formula; system; method; remark; result
a-HfO₂ with a surface OH coverage of 6.7 per nm²; reaction Ti(NMe2)4 → Ti(NMe2)3* + NMe2* (Ti(NMe2)4 = tetrakis(dimethylamido)titanium), 1.19 nm² cell; ωB97M-V//r²SCAN+rVV10; "r2SCAN+rVV10 missed its lab check on barriers; a lower path may exist; one patch of a glass that a learned potential made"; transition-state energy (relative to the separated reactants) -0.70 eV
amorphous Si₃N₄ film surface with NH₂ and NH site densities of 4.3 and 4.3 nm⁻², respectively; "reaction [C5H7O2]* + HfI4 → I* + [C5H7O2]HfI3 at a full inhibitor layer of acetylacetone (enol) (bound by Hacac + NH2* → C5H7O2* + NH3; 3.4 per nm²), less one molecule per cell,, 1.16 nm² cell"; rev-vdW-DF2//r²SCAN+rVV10; "not checked against measurements; its edge-sharing tetrahedra may be unusually reactive; one patch of a glass that a learned potential made; the slab has a lower form"; "transition-state energy (relative to the separated reactants) 0.63 eV; activation barrier (from the adsorbed state) 2.07 eV; reaction energy (from the separated reactants to the adsorbed products) -1.21 eV; reaction energy (from the separated reactants to the separated products) -0.46 eV"